Within HSE06, O29Re4Ta4V2 [R32] is found to have a theoretical E_g (direct) of 2.36 eV.

Within r2SCAN, a (111) slab of CeO16Th7 [Fm-3m] is found to have an E_ads of intact H2O with the calculation's own functional of -0.70 eV.

Pd2Cd3In2 [Ibam] was studied in r2SCAN, where its cell volume per atom equals 19.6 Å³ per atom.

Al5Au2Ti [Pmma] was studied in r2SCAN, where its net spin moment equals 0.00 μB/atom.

Within r2SCAN, the (100) surface of CsSiAsTe [P-43m] is found to have a surface energy σ of 0.10 J/m².

CuK2S4V [Fddd] was studied in r2SCAN, where its ΔH_f equals -1.19 eV per atom.

AlO32Ti15 [Fmmm] was studied in r2SCAN+U, where its density equals 4.19 g/cm^3, its decomposition energy (negative if stable) equals 28 meV per atom and its total DOS at the Fermi energy equals 0.11 per eV per atom.

Within PBEsol, GeHg2Pd5 [P4/mmm] is found to have a shear modulus G of 42 GPa and a Young's modulus (Y) of 116 GPa.

Within PBE0, La23O48Ru [Pm] is found to have a theoretical E_gap of 3.70 eV.

The (221) surface of Fe2MnSn [P4/mmm] was studied in r2SCAN, where its surface energy σ equals 1.40 J/m².

Within r2SCAN, B14CdSbTi8 [P-3m1] is found to have a theoretical E_gap of 0.00 eV.

Within r2SCAN+U+rVV10, a (100) slab of CuO4Re [Cmcm] is found to have a surface energy σ of 0.42 J/m².

A (121) slab of PdPtSe2 [P42/m] was studied in r2SCAN, where its surface energy σ equals 0.77 J/m².

Within r2SCAN+rVV10, Ge3Ni12Se2 [I-4m2] is found to have a ΔH_f of -0.23 eV per atom.

C2InNb3 [P63/mmc] was studied in r2SCAN, where its shear modulus G equals 128 GPa and its Young's modulus (Y) equals 317 GPa.

RbScO2 [Pna21] was studied in r2SCAN, where its net spin moment equals 0.00 μB/atom.

Within G0W0 from r2SCAN (with r2SCAN's spin-orbit coupling added), As6Ge5O25 [R-3c] is found to have a theoretical spin-orbit-corrected G0W0 minimum direct gap of 6.06 eV and a theoretical G₀W₀+SOC gap difference E_g(direct) − E_g(fundamental) of 0.00 eV.

AlBe3Cu3SiTe8 [P-4] was studied in r2SCAN+rVV10, where its net spin moment equals 0.00 μB/atom.

O6Rb3TeY [R-3c] was studied in HSE06, where its theoretical E_g (direct) equals 4.10 eV.

Within r2SCAN+rVV10, CuAlSiTe4 [Pc] is found to have a density of 5.20 g/cm^3, a decomposition energy (negative if stable) of 21 meV per atom and an E_coh of 3.49 eV per atom. In the lab, CuAlSiTe4 (tetragonal) shows a density of 4.86 g/cm³ (calculated from X-ray cell).

Within r2SCAN, MgPt3Cu2 [Cmmm] is found to have a bulk modulus of 185 GPa.

Within HSE06, Ba12MoP11Sn4 [P1] is found to have a theoretical E_gap of 0.50 eV.

Pb6S5 [C2/m] was studied in HSE06 with spin-orbit coupling, where its E_g(HSE06) − E_g(HSE06+SOC) equals 0.00 eV.

A (110) slab of Cr3NTa3 [Fd-3m] was studied in r2SCAN, where its surface energy σ equals 2.83 J/m².

GeTe3Y [C2/m] was studied in r2SCAN, where its net spin moment equals 0.00 μB/atom.

Fe2Ni7 [P-31m] was studied in r2SCAN, where its elongation of the equilibrium crystal habit equals 1, its flatness of the equilibrium crystal habit equals 1.05, its weighted surface energy of the Wulff shape equals 2.22 J/m², its formation energy of a 5 nm nanoparticle equals 0.156 eV per atom and its ECS sphericity equals 0.93.

Within r2SCAN, As2CdO6 [P-31m] is found to have a ΔH_f of -1.41 eV per atom.

Within r2SCAN, C32Ti31Y [Pm-3m] is found to have a shear modulus G of 184 GPa and a Young's modulus (Y) of 445 GPa.

NiPd [C2/m] was studied in r2SCAN, where its net spin moment equals 0.59 μB/atom.

Within the study of adsorption in BEEF-vdW (on RPBE's structures), a (001) slab of Ni2PdTa [Pmmn] is found to have a Bayesian error estimate σ for the adsorption energy of oxygen (BEEF-vdW) of 0.23 eV, a Bayesian error estimate σ for the adsorption energy of carbon (BEEF-vdW) of 0.23 eV and a BEEF-vdW ensemble uncertainty in the adsorption energy difference between C and O of 0.40 eV.

Within r2SCAN+rVV10, Li3Cd6In3Te4Se8 [P-4] is found to have a ΔH_f of -0.78 eV per atom.

CdI2Se3 [P-1] was studied in r2SCAN, where its cell volume per atom equals 36.4 Å³ per atom.